1. gaseous Ru(Me-amd)(CO), name: carbonyl(N,N'-dimethylacetamidinato)ruthenium: r2SCAN-D4//ωB97X-D3(BJ) (remark: not checked against measurements) vertical ionization energy 6.61 eV, adiabatic ionization energy 6.41 eV, vertical electron affinity 0.84 eV, adiabatic electron affinity 1.12 eV, anion vertical detachment energy 1.49 eV
2. gaseous BCl3(OH2), name: aquatrichloroboron: ωB97M-V//ωB97X-D3(BJ) (remark: not checked against measurements) vertical ionization energy 10.78 eV, adiabatic ionization energy 10.22 eV, adiabatic electron affinity (the anion is in loosely held pieces) 0.92 eV, anion vertical detachment energy (the anion is in loosely held pieces) 5.77 eV
3. gaseous PH2(NHtBu), name: (tert-butylamino)phosphine: CCSD(T)//ωB97X-D3(BJ) (remark: not checked against measurements) vertical ionization energy 9.03 eV, adiabatic ionization energy 7.95 eV
4. gaseous MoF3Cl2, name: dichlorotrifluoromolybdenum: PBE0-D3(BJ)//ωB97X-D3(BJ) (remark: not checked against measurements) vertical ionization energy 9.91 eV, adiabatic ionization energy 9.55 eV, vertical electron affinity 3.08 eV, adiabatic electron affinity 3.57 eV, anion vertical detachment energy 4.00 eV
5. gaseous Hf(OEt), name: ethoxohafnium: PBE0-D3(BJ)//ωB97X-D3(BJ) (remark: not checked against measurements) vertical ionization energy 6.20 eV, adiabatic ionization energy 6.04 eV
6. gaseous Cr(acac), name: (acetylacetonato)chromium: r2SCAN-D4//ωB97X-D3(BJ) (remark: not checked against measurements) vertical ionization energy 6.05 eV, adiabatic ionization energy 5.50 eV, vertical electron affinity 0.63 eV, adiabatic electron affinity 0.75 eV, anion vertical detachment energy 1.06 eV
7. gaseous CH3OO, name: methylperoxyl radical: ωB97M-V//ωB97X-D3(BJ) (remark: not checked against measurements) vertical ionization energy 10.60 eV, vertical electron affinity 0.52 eV, anion vertical detachment energy 1.44 eV
8. gaseous GeH3(CF3), name: (trifluoromethyl)germane: r2SCAN-D4//ωB97X-D3(BJ) (remark: not checked against measurements) vertical ionization energy 11.48 eV, adiabatic ionization energy 10.22 eV
9. gaseous CoCl, name: cobalt monochloride: r2SCAN-D4//ωB97X-D3(BJ) (remark: not checked against measurements; not a one-electron transition, so may not be a spectrum's first strong band) vertical ionization energy 8.72 eV
10. gaseous IrCp, name: (cyclopentadienyl)iridium: CCSD(T)//ωB97X-D3(BJ) (remark: not checked against measurements) vertical ionization energy 6.52 eV, adiabatic ionization energy 6.43 eV, vertical electron affinity 1.15 eV, adiabatic electron affinity 1.26 eV, anion vertical detachment energy 1.36 eV
11. gaseous WCp2H, name: bis(cyclopentadienyl)hydridotungsten: r2SCAN-D4//ωB97X-D3(BJ) (remark: not checked against measurements) vertical ionization energy 6.06 eV, adiabatic ionization energy 5.94 eV, vertical electron affinity 0.40 eV, adiabatic electron affinity 0.58 eV, anion vertical detachment energy 0.63 eV
12. gaseous GaClBr2, name: dibromochlorogallium: B2GP-PLYP-D3(BJ)//ωB97X-D3(BJ) vertical ionization energy 10.95 eV
13. gaseous IrCl(CO), name: carbonylchloroiridium: CCSD(T)//ωB97X-D3(BJ) (remark: not checked against measurements) vertical ionization energy 9.79 eV, adiabatic ionization energy 9.20 eV, vertical electron affinity 3.22 eV, adiabatic electron affinity 3.39 eV, anion vertical detachment energy 3.49 eV
14. gaseous PtBr, name: platinum monobromide: CCSD(T)//ωB97X-D3(BJ) (remark: not checked against measurements; includes a large, rough spin-orbit shift) vertical ionization energy 9.29 eV, vertical electron affinity 2.41 eV, adiabatic electron affinity 2.41 eV, anion vertical detachment energy 2.41 eV
15. gaseous LuI3, name: lutetium triiodide: r2SCAN-D4//ωB97X-D3(BJ) (remark: not checked against measurements) vertical ionization energy 8.98 eV, adiabatic ionization energy 9.00 eV, adiabatic electron affinity 1.81 eV
16. gaseous RuH4, name: ruthenium tetrahydride: ωB97M-V//ωB97X-D3(BJ) (remark: not checked against measurements) vertical ionization energy 8.74 eV, adiabatic ionization energy (the cation is rearranged) 7.77 eV, vertical electron affinity 0.19 eV, adiabatic electron affinity 0.87 eV